- HfTaNi2Ge4 (#99): PET-OMat-S (machine-learned potential) lowest optical phonon at the zone centre (negative if imaginary) 76.58 cm⁻¹
- Ti4Al3 (#191): rMS-RPBEl density of states within about 0.2 eV of the Fermi level 0.550 states/eV per atom
- Na2Li2BaP2 (#166): WC (remark: without LO-TO splitting) highest zone-center phonon 372 cm⁻¹
- BaLaNO (#160): PBEsol (remark: doubtful: the cell's symmetry or starting geometry may have kept it from a lower structure) computed smallest direct gap 0.863 eV
- Sc2TiGaC (#123): TASK computed band gap 0.00 eV
- Hf4RuAlC2 (P-6m2): PET-OMat-S (machine-learned potential) shear modulus (Hill average) 83.34 GPa, Young's modulus (Hill average) 211.4 GPa, elastic constant C11 269.1 GPa, elastic constant C12 88.58 GPa, elastic constant C13 87.99 GPa, elastic constant C33 303.9 GPa
- SiTe (silicon monotelluride) (#36), -3% biaxial strain in the (010) plane: HSE06+D3(BJ) volume 25.6 Å³ per atom
- MgCu2GeTe2Se2 (Fmm2): r2SCAN density 5.207 g/cm³, mean distance to the nearest neighbour 2.487 Å, lattice constant a 8.400 Å, lattice constant b 8.427 Å, lattice constant c 11.48 Å, mean distance from Se to its 4 nearest neighbours 2.480 Å
- Cd2SnPbAs4 (#121): PET-MAD-S 1.6 (machine-learned potential) shear modulus (Hill average) 21.61 GPa, Young's modulus (Hill average) 57.01 GPa, elastic constant C11 70.28 GPa, elastic constant C12 44.32 GPa, elastic constant C13 43.01 GPa, elastic constant C33 70.44 GPa
- In2S2Se (#109): optB88-vdW formation energy -0.60 eV per atom
- HfTaSi (Ima2): r2SCAN formation energy -0.68 eV per atom
- scheelite-type hafnium silicate (#88), -1.2% biaxial strain in the (110) plane: HSE12s computed smallest direct gap 7.118 eV